Formula  Space group  System  Functional  Remark  Result
Co  Fm-3m  self-supporting film (orientation (111), thickness 0.4 nm), conduction along [10-1] at 300 K, 2 atomic planes thick  GGA-PBEsol  not checked against measurements  ballistic conductance per width 6.64 G₀/nm; ballistic conductance per cross-sectional area 1.29 ×10¹⁵ S/m²; ratio to the bulk's ballistic conductance per area 0.773; ratio to the bulk's conductivity (at the same constant relaxation time) 0.861; share of the ballistic conductance in the majority spin channel 45 %
Mo  Im-3m  self-supporting film (orientation (110), thickness 1.78 nm), 8 atomic planes, ordered array of 7.1 F adatoms per nm² on the upper surface, at 300 K, current flow in the [1-1-1] direction  r²SCAN  not checked against measurements  ballistic conductance per width (Fermi level shifted by -0.2 eV) 23.8 G₀/nm; ballistic conductance per width (Fermi level shifted by -0.1 eV) 24.0 G₀/nm; ballistic conductance per width (Fermi level shifted by +0.1 eV) 23.5 G₀/nm; ballistic conductance per width (Fermi level shifted by +0.2 eV) 25.0 G₀/nm
CuAl2  I4/mcm  self-supporting film (orientation (100), thickness 1.7 nm), 17-layer slab, Al-terminated on both sides, outermost Al–Al interlayer spacing 1.09 Å before relaxation, transport along [001] at 300 K  RPBE on rescaled r2SCAN geometries  not checked against measurements  ballistic conductance per width 19.9 G₀/nm; ballistic conductance per cross-sectional area 0.888 ×10¹⁵ S/m²; ratio to the bulk's ballistic conductance per area 0.787; ratio to the bulk's conductivity (at the same constant relaxation time) 0.641
Ir  Fm-3m  free-standing 0.95 nm thick (110) film, 7 atomic layers, 300 K, current along [1-10]  r²SCAN  not checked against measurements  ballistic conductance per width 20.4 G₀/nm; ballistic conductance per cross-sectional area 1.65 ×10¹⁵ S/m²; ratio to the bulk's ballistic conductance per area 0.825; ratio to the bulk's conductivity (at the same constant relaxation time) 0.555
IrAl  Pm-3m  self-supporting film (orientation (100), thickness 0.75 nm), thickness 5 atomic layers, two Al-terminated surfaces, T = 300 K, I ∥ [010]  PBEsol on rescaled r2SCAN geometries  not checked against measurements  ballistic conductance per width (Fermi level shifted by -0.2 eV) 5.41 G₀/nm; ballistic conductance per width (Fermi level shifted by -0.1 eV) 5.48 G₀/nm; ballistic conductance per width (Fermi level shifted by +0.1 eV) 6.60 G₀/nm; ballistic conductance per width (Fermi level shifted by +0.2 eV) 8.57 G₀/nm
TiN  Fm-3m  self-supporting film (orientation (100), thickness 1.48 nm), conduction along [011] at 300 K, 7 atomic planes thick  RPBE on rescaled r2SCAN geometries  not checked against measurements  ballistic conductance per width (Fermi level shifted by -0.2 eV) 20.7 G₀/nm; ballistic conductance per width (Fermi level shifted by -0.1 eV) 22.2 G₀/nm; ballistic conductance per width (Fermi level shifted by +0.1 eV) 25.4 G₀/nm; ballistic conductance per width (Fermi level shifted by +0.2 eV) 27.0 G₀/nm
RuAl  Pm-3m  free-standing 1.05 nm thick (110) film, 5 atomic layers, 300 K, current along [001]  RPBE on rescaled r2SCAN geometries  not checked against measurements; functionals differ widely on its moments  ballistic conductance per width 15.4 G₀/nm; ballistic conductance per cross-sectional area 1.12 ×10¹⁵ S/m²; ratio to the bulk's ballistic conductance per area 0.901; ratio to the bulk's conductivity (at the same constant relaxation time) 0.655
IrSi  Pnma  self-supporting film (orientation (100), thickness 1.11 nm), 12 atomic planes, Si termination top and bottom, bulk-truncated d_12(Si–Ir) = 1.00 Å, 300 K, I ∥ [001]  PBEsol + non-self-consistent spin-orbit coupling on rescaled r2SCAN geometries  not checked against measurements  ballistic conductance per width 6.90 G₀/nm; ballistic conductance per cross-sectional area 0.484 ×10¹⁵ S/m²; ratio to the bulk's ballistic conductance per area 1.55; ratio to the bulk's conductivity (at the same constant relaxation time) 1.43
Rh  Fm-3m  self-supporting film (orientation (111), thickness 0.88 nm), conduction along [10-1] at 300 K, 4 atomic planes thick  r²SCAN  not checked against measurements; its moments are unsure  ballistic conductance per width 21.4 G₀/nm; ballistic conductance per cross-sectional area 1.89 ×10¹⁵ S/m²; ratio to the bulk's ballistic conductance per area 0.817; ratio to the bulk's conductivity (at the same constant relaxation time) 0.704
TaP  I4_1md  self-supporting film (orientation (100), thickness 1.16 nm), conduction along [010] at 300 K, 7 atomic planes thick  RPBE on rescaled r2SCAN geometries  not checked against measurements  ballistic conductance per width (Fermi level shifted by -0.2 eV) 4.40 G₀/nm; ballistic conductance per width (Fermi level shifted by -0.1 eV) 4.41 G₀/nm; ballistic conductance per width (Fermi level shifted by +0.1 eV) 3.31 G₀/nm; ballistic conductance per width (Fermi level shifted by +0.2 eV) 3.38 G₀/nm
WC  P-6m2  self-supporting film (orientation (0001), thickness 0.43 nm), thickness 3 atomic layers, two W-terminated surfaces, T = 300 K, I ∥ [11-20]  PBEsol + non-self-consistent spin-orbit coupling on rescaled r2SCAN geometries  not checked against measurements  ballistic conductance per width 3.84 G₀/nm; ballistic conductance per cross-sectional area 0.701 ×10¹⁵ S/m²; ratio to the bulk's ballistic conductance per area 2.35; ratio to the bulk's conductivity (at the same constant relaxation time) 2.43
NbAs  I4_1md  self-supporting film (orientation (112), thickness 0.45 nm), 4 atomic layers thick, inequivalent surfaces, Nb termination on top, current in the [1-10] direction at 300 K  PBEsol on rescaled r2SCAN geometries  not checked against measurements; gapped, so only thermal carriers conduct and the value is very unsure  ballistic conductance per width 0.195 G₀/nm; ballistic conductance per cross-sectional area 0.0336 ×10¹⁵ S/m²; ratio to the bulk's ballistic conductance per area 0.547; ratio to the bulk's conductivity (at the same constant relaxation time) 0.212
Ta  Im-3m  free-standing 3.98 nm thick (110) film, 17 atomic layers, 300 K, current along [001]  r²SCAN  not checked against measurements  ballistic conductance per width (Fermi level shifted by -0.2 eV) 92.7 G₀/nm; ballistic conductance per width (Fermi level shifted by -0.1 eV) 89.6 G₀/nm; ballistic conductance per width (Fermi level shifted by +0.1 eV) 81.2 G₀/nm; ballistic conductance per width (Fermi level shifted by +0.2 eV) 76.2 G₀/nm
RuSi  Pm-3m  self-supporting film (orientation (110), thickness 0.82 nm), conduction along [1-10] at 300 K, 4 atomic planes thick  PBEsol + non-self-consistent spin-orbit coupling on rescaled r2SCAN geometries  not checked against measurements  ballistic conductance per width 6.18 G₀/nm; ballistic conductance per cross-sectional area 0.582 ×10¹⁵ S/m²; ratio to the bulk's ballistic conductance per area 1.35; ratio to the bulk's conductivity (at the same constant relaxation time) 0.812
Os  P6_3/mmc  self-supporting film (orientation (0001), thickness 4.1 nm), conduction along [11-20] at 300 K, 19 atomic planes thick  PBEsol + non-self-consistent spin-orbit coupling on rescaled r2SCAN geometries  not checked against measurements; a lower magnetic state may have been missed  ballistic conductance per width 62.3 G₀/nm; ballistic conductance per cross-sectional area 1.18 ×10¹⁵ S/m²; ratio to the bulk's ballistic conductance per area 1.05; ratio to the bulk's conductivity (at the same constant relaxation time) 0.975
MoSi2  I4/mmm  self-supporting film (orientation (001), thickness 0.78 nm), 6 atomic planes, both sides ending in Si 1.29 Å above the adjacent Mo plane as cut, ordered H overlayer adsorbed on the upper side at 9.7 atoms nm⁻², current in the [010] direction at 300 K  r²SCAN  not checked against measurements  ballistic conductance per width (Fermi level shifted by -0.2 eV) 5.20 G₀/nm; ballistic conductance per width (Fermi level shifted by -0.1 eV) 5.07 G₀/nm; ballistic conductance per width (Fermi level shifted by +0.1 eV) 6.26 G₀/nm; ballistic conductance per width (Fermi level shifted by +0.2 eV) 6.19 G₀/nm
Pt  Fm-3m  self-supporting film (orientation (100), thickness 0.78 nm), conduction along [001] at 300 K, 4 atomic planes thick  PBEsol + non-self-consistent spin-orbit coupling  not checked against measurements  ballistic conductance per width 11.4 G₀/nm; ballistic conductance per cross-sectional area 1.12 ×10¹⁵ S/m²; ratio to the bulk's ballistic conductance per area 0.638; ratio to the bulk's conductivity (at the same constant relaxation time) 0.460
MoP  P-6m2  free-standing 1.75 nm thick (0001) film, 11 atomic layers, both faces Mo-terminated, with 5.5 O atoms/nm² adsorbed in an ordered layer on the top face, 300 K, current along [11-20]  PBEsol + non-self-consistent spin-orbit coupling on rescaled r2SCAN geometries  not checked against measurements  ballistic conductance per width (Fermi level shifted by -0.2 eV) 11.9 G₀/nm; ballistic conductance per width (Fermi level shifted by -0.1 eV) 11.5 G₀/nm; ballistic conductance per width (Fermi level shifted by +0.1 eV) 11.5 G₀/nm; ballistic conductance per width (Fermi level shifted by +0.2 eV) 11.2 G₀/nm
CoSi2  Fm-3m  self-supporting film (orientation (111), thickness 0.31 nm), 3 atomic planes, Si termination top and bottom, bulk-truncated d_12(Si–Co) = 0.77 Å, 300 K, I ∥ [10-1]  PBEsol on rescaled r2SCAN geometries  not checked against measurements  ballistic conductance per width (Fermi level shifted by -0.2 eV) 4.94 G₀/nm; ballistic conductance per width (Fermi level shifted by -0.1 eV) 4.64 G₀/nm; ballistic conductance per width (Fermi level shifted by +0.1 eV) 4.08 G₀/nm; ballistic conductance per width (Fermi level shifted by +0.2 eV) 3.86 G₀/nm
PtAl  P2_13  self-supporting film (orientation (100), thickness 1.22 nm), 10-atomic-layer slab, Al/Pt termination on both sides, each cleaved 0.92 Å above the next Al/Pt layer, in-plane current along the more conductive <100> direction at 300 K  PBEsol + non-self-consistent spin-orbit coupling on rescaled r2SCAN geometries  not checked against measurements  ballistic conductance per width (Fermi level shifted by -0.2 eV) 4.44 G₀/nm; ballistic conductance per width (Fermi level shifted by -0.1 eV) 4.66 G₀/nm; ballistic conductance per width (Fermi level shifted by +0.1 eV) 5.02 G₀/nm; ballistic conductance per width (Fermi level shifted by +0.2 eV) 5.35 G₀/nm
NiAl  Pm-3m  free-standing 0.74 nm thick (111) film, 9 atomic layers, both faces Al-terminated, 300 K, current along [10-1]  RPBE on rescaled r2SCAN geometries  not checked against measurements  ballistic conductance per width 9.95 G₀/nm; ballistic conductance per cross-sectional area 1.02 ×10¹⁵ S/m²; ratio to the bulk's ballistic conductance per area 1.02; ratio to the bulk's conductivity (at the same constant relaxation time) 0.800
Cu  Fm-3m  free-standing 1.07 nm thick (100) film, 6 atomic layers, with 7.8 O atoms/nm² adsorbed in an ordered layer on the top face, 300 K, current along [011]  RPBE on rescaled r2SCAN geometries  not checked against measurements  ballistic conductance per width 11.7 G₀/nm; ballistic conductance per cross-sectional area 0.823 ×10¹⁵ S/m²; ratio to the bulk's ballistic conductance per area 0.736; ratio to the bulk's conductivity (at the same constant relaxation time) 0.579; ratio to the clean film's ballistic conductance (along the same crystal direction) 0.750
W  Im-3m  self-supporting film (orientation (111), thickness 0.46 nm), conduction along [1-21] at 300 K, 5 atomic planes thick  RPBE on rescaled r2SCAN geometries  not checked against measurements; very sensitive to the Fermi level  ballistic conductance per width 1.91 G₀/nm; ballistic conductance per cross-sectional area 0.321 ×10¹⁵ S/m²; ratio to the bulk's ballistic conductance per area 0.376; ratio to the bulk's conductivity (at the same constant relaxation time) 0.132
NiSi  Pnma  self-supporting film (orientation (010), thickness 0.67 nm), 4 atomic planes, ordered array of 3.5 O adatoms per nm² on the upper surface, at 300 K, current flow in the [001] direction  RPBE on rescaled r2SCAN geometries  not checked against measurements  ballistic conductance per width (Fermi level shifted by -0.2 eV) 2.96 G₀/nm; ballistic conductance per width (Fermi level shifted by -0.1 eV) 3.06 G₀/nm; ballistic conductance per width (Fermi level shifted by +0.1 eV) 2.77 G₀/nm; ballistic conductance per width (Fermi level shifted by +0.2 eV) 3.48 G₀/nm